Crystal  System  Method  Remark  ⁶⁹Ga isotropic hyperfine coupling [MHz]  ⁶⁹Ga anisotropic hyperfine parameter b (A∥ = a + 2b) [MHz]
gallium nitride  Mn replacing Ga complexed with interstitial N, charge -1, spin 2, about Cs symmetry, nucleus: Ga with 4 N at 1.91 to 1.97 Å, 3.26 Å from the atom with the most spin  DD-PBE0 on HSE06 geometries  the isotropic part lacks core polarization  7.85  0.70